Computed values

Formula & Space group & Case & Theory & Ionization energy [eV] \\
\hline
AlNbO4 & P2/c & (001) surface, 4.9 Å film & LDA & 7.11 \\